Simulation summary

Formula & Space group & System & Method & Total spin magnetic moment of the cell [μB] & Highest spin moment of any atom [μB] \\
\hline
ordered Mg0.5Zn0.5O & P3m1, #156 & Cu(Zn) defect, 1 of 9 replaced & RPBE & 1 & 0.592 \\